First-principles data

Crystal	Space group	System	Method	Remark	Substitution energy [eV]
MgZr2In	P4/mmm	Ga substituting for In, 1 in 8	GGA-PBEsol	-	-0.19
Hg₃Zn₂Te₅	Cm, No. 8	Cl-for-Te substitution (site 4 of 5), 1/15 substitution	SOGGA	doubtful: it includes the strain energy of another functional's geometry	0.36
Ca₂PdNi₃As₄	P4̄m2, No. 115	Au-for-Pd substitution, 1/4 substitution	HSE	-	0.94
L12 TiRh₃	-	Re-for-Ti substitution, 1/8 substitution	optB88-vdW	doubtful: it includes the strain energy of another functional's geometry	1.69